DFT results

Within LC-ωPBE + transition-state theory with a kT/h prefactor, a near-interface dangling-bond defect on a Si atom bonded to three O atoms, in SiO2 on (001) silicon (model 4) (3.3 Å into the amorphous SiO2 from interface 1, total charge 0, reaction: Si• + H2O → Si-OH + H) (remark: one path at one site in one model; the bonds that change differ from those named; a higher saddle may be missing; only one step of a longer route, starting from an intermediate; not checked against measurements) is found to have a log10 of the backward rate constant in s⁻¹, including ZPE correction, at 125 °C of 0.1 and a log10 of the backward rate constant in s⁻¹, including ZPE correction, at 400 °C of 5.6. nitrogen vacancy near the SiO2/GaN(1-100) interface (1.7 Å into the GaN from interface 1, total charge +1, reaction: the N vacancy + H2 → 2 H on its cations) was studied in HISS + transition-state theory with a kT/h prefactor (remark: one path at one site in one model; may include a change elsewhere in the stack; not checked against measurements), where its log10 of the backward rate constant in s⁻¹, including ZPE correction, at 125 °C equals -10.0 and its log10 of the backward rate constant in s⁻¹, including ZPE correction, at 400 °C equals -0.4. a near-interfacial Ge DB with three back bonds to Si in a stack of SiO2 on strain-relaxed (001) Si0.75Ge0.25 (0.5 Å into the Si0.75Ge0.25 from interface 2, total charge +1, reaction: Ge-H → bare Ge + H in a nearby bond) was studied in HISS + transition-state theory with a kT/h prefactor (remark: one path at one site in one model; the products have a lower arrangement; the same calculation in HSE06 missed its lab check), where its log10 of the backward rate constant in s⁻¹, including ZPE correction, at 125 °C equals 5.7 and its log10 of the backward rate constant in s⁻¹, including ZPE correction, at 400 °C equals 8.9. a regular O atom near the interface of Al2O3 on cation-terminated In0.5Ga0.5As(001) (0.8 Å into the amorphous Al2O3 from interface 2, the lower cation-terminated (001) face of In0.5Ga0.5As against Al2O3, total charge +1, reaction: H in a bond of the channel → H on the interface's O) was studied in r2SCAN + transition-state theory with a kT/h prefactor (remark: one path at one site in one model; the bonds that change differ from those named; the products have a lower arrangement; not checked against measurements), where its log10 of the backward rate constant in s⁻¹, including ZPE correction, at 125 °C equals 4.3 and its log10 of the backward rate constant in s⁻¹, including ZPE correction, at 400 °C equals 8.1. a Si dangling bond (backed by one Ge, one O and one Si) near the interface of HfO2/SiO2 on Si0.75Ge0.25(001) strained to Si (0.6 Å into the Si0.75Ge0.25 from interface 1, the upper (001) face of Si0.75Ge0.25 against SiO2, total charge 0, reaction: Si-H + H2S → Si-SH + H2) was studied in HISS + transition-state theory with a kT/h prefactor (remark: one path at one site in one model; an end point may not be fully relaxed; the products have a lower arrangement; not checked against measurements), where its log10 of the backward rate constant in s⁻¹, including ZPE correction, at 125 °C equals -18.9 and its log10 of the backward rate constant in s⁻¹, including ZPE correction, at 400 °C equals -5.7. Within RPBE + transition-state theory with a kT/h prefactor, an O dangling bond (backed by two Al) near the interface of amorphous Al2O3 on monolayer MoS2 (1.7 Å into the amorphous Al2O3 from interface 1, total charge 0, reaction: O-H + H′2 → O-H′ + HH′) (remark: one path at one site in one model; an end point may not be fully relaxed; more than one step, with one saddle converged; not checked against measurements) is found to have a log10 of the backward rate constant in s⁻¹, including ZPE correction, at 125 °C of 0.5 and a log10 of the backward rate constant in s⁻¹, including ZPE correction, at 400 °C of 5.8. Within r2SCAN + transition-state theory with a kT/h prefactor, oxygen vacancy (V_O) close to the interface between amorphous La2O3 and amorphous SiO2 (1.2 Å into the amorphous SiO2 from interface 1, total charge 0, reaction: Si-Si + H2O → Si-OH + H-Si) (remark: one path at one site in one model; a route with other bond changes is lower; not checked against measurements) is found to have a log10 of the backward rate constant in s⁻¹, including ZPE correction, at 125 °C of -25.5 and a log10 of the backward rate constant in s⁻¹, including ZPE correction, at 400 °C of -9.6. O_2Ge≡Si• near the interface of SiO2 on Ge(001) (1.1 Å into the amorphous SiO2 from interface 2, total charge 0, reaction: Si• + H2 → Si-H + H) was studied in RPBE + transition-state theory with a kT/h prefactor (remark: one path at one site in one model; the bonds that change differ from those named; the released atom ends up bonded, not free; an end point may not be fully relaxed; the same calculation in HSE06 missed its lab check), where its log10 of the backward rate constant in s⁻¹, including ZPE correction, at 125 °C equals -2.2 and its log10 of the backward rate constant in s⁻¹, including ZPE correction, at 400 °C equals 4.2. a Si dangling bond (backed by two Si and one O) near the interface of HfO2 on Si(001) (0.4 Å into the Si from interface 1, the upper (001) face of Si against HfO2, total charge 0, reaction: Si• + H2S → Si-SH + H) was studied in LC-ωPBE + transition-state theory with a kT/h prefactor (remark: one path at one site in one model; the bonds that change differ from those named; the released atom ends up bonded, not free; not checked against measurements), where its log10 of the backward rate constant in s⁻¹, including ZPE correction, at 125 °C equals 4.6 and its log10 of the backward rate constant in s⁻¹, including ZPE correction, at 400 °C equals 8.2. Within RPBE + transition-state theory with a kT/h prefactor, an O vacancy near the interface of orthorhombic Hf0.5Zr0.5O2(100) on amorphous SiO2 (1.8 Å into the amorphous SiO2 from interface 1, total charge 0, reaction: Si-Si + HF → Si-F + H-Si) (remark: one path at one site in one model; an end point may not be fully relaxed; may include a change elsewhere in the stack; the path dips below its end; the products have a lower arrangement; not checked against measurements) is found to have a log10 of the backward rate constant in s⁻¹, including ZPE correction, at 125 °C of -1.0 and a log10 of the backward rate constant in s⁻¹, including ZPE correction, at 400 °C of 4.9. the •Ge≡Ge3 defect near the GeO2/Ge(111) interface (1.0 Å into the Ge from interface 1, total charge 0, reaction: Ge• + H2 → Ge-H + H) was studied in r2SCAN + transition-state theory with a kT/h prefactor (remark: one path at one site in one model; the released atom ends up bonded, not free; may include a change elsewhere in the stack; not checked against measurements), where its log10 of the backward rate constant in s⁻¹, including ZPE correction, at 125 °C equals 3.3 and its log10 of the backward rate constant in s⁻¹, including ZPE correction, at 400 °C equals 7.5. an As dangling bond (backed by two Ga and one As) near the interface of Al2O3 on As-terminated GaAs(001) (1.6 Å into the GaAs from interface 2, the lower As-terminated (001) face of GaAs against Al2O3, total charge 0, reaction: As• + NH3 → As-NH2 + H) was studied in LC-ωPBE + transition-state theory with a kT/h prefactor (remark: one path at one site in one model; the released atom ends up bonded, not free; an end point may not be fully relaxed; more than one step, with one saddle converged; not checked against measurements), where its log10 of the backward rate constant in s⁻¹, including ZPE correction, at 125 °C equals -3.0 and its log10 of the backward rate constant in s⁻¹, including ZPE correction, at 400 °C equals 3.7. Within r2SCAN + transition-state theory with a kT/h prefactor, silicon dangling bond backed by one germanium, one oxygen and one silicon atom near the interface of HfO2/SiO2 on Si0.5Ge0.5(001) strained to the silicon lattice (0.4 Å into the Si0.5Ge0.5 from interface 4, the lower (001) face of Si0.5Ge0.5 against SiO2, total charge 0, reaction: Si-H + H′2 → Si-H′ + HH′) (remark: one path at one site in one model; the products have a lower arrangement; the same calculation in HSE06 missed its lab check) is found to have a log10 of the backward rate constant in s⁻¹, including ZPE correction, at 125 °C of -7.3 and a log10 of the backward rate constant in s⁻¹, including ZPE correction, at 400 °C of 1.2. an O vacancy near the interface of orthorhombic HfO2(100) on amorphous SiO2 (1.9 Å into the amorphous SiO2 from interface 1, total charge 0, reaction: Si-Si + H2 → Si-H + H-Si) was studied in HSE06 + transition-state theory with a kT/h prefactor (remark: one path at one site in one model; may include a change elsewhere in the stack; the products have a lower arrangement; not checked against measurements), where its log10 of the backward rate constant in s⁻¹, including ZPE correction, at 125 °C equals -11.6 and its log10 of the backward rate constant in s⁻¹, including ZPE correction, at 400 °C equals -1.3. an O dangling bond with one Si back-bond near the SiO2/Si0.5Ge0.5(001) interface, with the Si0.5Ge0.5 strained to Si (5.3 Å into the amorphous SiO2 from interface 1, total charge 0, reaction: O-H + H′2 → O-H′ + HH′) was studied in HSE06 + transition-state theory with a kT/h prefactor (remark: one path at one site in one model; the products have a lower arrangement; this method missed its lab check), where its log10 of the backward rate constant in s⁻¹, including ZPE correction, at 125 °C equals -23.2 and its log10 of the backward rate constant in s⁻¹, including ZPE correction, at 400 °C equals -8.2. V_O near an interface of the La-doped HfO2/SiO2/Si(001) stack (4.8 Å into the amorphous HfO2 from interface 2, the first interface of SiO2 with HfO2, total charge 0, reaction: the O vacancy + H2 → 2 H on its cations) was studied in r2SCAN+rVV10 + transition-state theory with a kT/h prefactor (remark: one path at one site in one model; not checked against measurements), where its log10 of the backward rate constant in s⁻¹, including ZPE correction, at 125 °C equals -15.2 and its log10 of the backward rate constant in s⁻¹, including ZPE correction, at 400 °C equals -3.5.